a 3-atom Ru cluster on α-cristobalite SiO2(101) with 4.9 Cl per nm², lowest flat-lying form by r²SCAN+rVV10 => minimum intra-cluster Ru-Ru bond length 2.37 Å, closest contact with a surface Cl atom 2.58 Å, sum of the Bader charges of the cluster atoms 0.07 e, net Hirshfeld spin moment of the cluster 7.8 μB, adhesion energy of the cluster to the support, without cluster relaxation energy (positive = attractive) 1.07 eV